## rhombohedral BiFeS$_3$ (No. 160), under an applied pressure of 8 GPa
DFT-PBEsol results
remark: doubtful
net magnetic moment μ: 0.30 μB per atom

## orthorhombic InGaAlAs$_3$ (No. 44)
revPBE+D4+SOC results
volume per atom: 24.3 Å³ per atom

## As$_2$Te$_3$, freestanding sheet
GLLB-SC results
m$_e$*: 0.12 m_0

## monoclinic ZrSi$_5$N$_8$ (No. 6)
DFT-PBE results
volume per atom: 11.7 Å³ per atom

## cubic Rb$_2$AgInBr$_6$ (No. 225), biaxial ε$_∥$ = -1.2%, (001) plane
DFT-PBEsol results
volume per atom: 31.5 Å³ per atom

## monoclinic Cs$_2$HfS$_3$ (No. 11)
DFT-PBEsol results
cell parameter a: 8.268 Å
unit-cell edge length b: 3.852 Å
lattice parameter c: 10.81 Å
density ρ: 5.252 g/cm3
average nearest-neighbour interatomic distance: 2.757 Å
lattice parameter β (conventional cell): 97.08 degrees

## tetragonal CoAl$_3$ (No. 123), +2.4% biaxial (001) strain at constant perpendicular cell length
DFT-r2SCAN results
average nearest-neighbour interatomic distance: 2.556 Å
d$_{min}$(Al–first shell): 2.477 Å
largest Al–ligand distance in the first coordination shell: 2.989 Å

## trigonal ScGe$_2$SbTe$_5$ (No. 156)
PBE0 results
remark: doubtful: the k-points may have missed a band edge, or a crossing of bands
computed bandgap energy: 1.26 eV

## CoV2P4O14 (P-1)
PBE+U results
volume per atom: 12.1 Å³ per atom

## tetragonal FeMn$_2$Ni (No. 123)
DFT-r2SCAN results
remark: not the ground state; doubtful: it includes the strain energy of another functional's geometry
formation energy per atom: 0.19 eV per atom

## tetragonal In$_2$AsBi (No. 115)
DFT (LDA) results
formation energy per atom: 0.05 eV per atom

## tetragonal ordered Hf$_2$ZrSi$_{0.5}$Ge$_{0.5}$O$_8$ (No. 115)
rSCAN results
remark: doubtful: it includes the strain energy of another functional's geometry
formation energy per atom: -3.27 eV per atom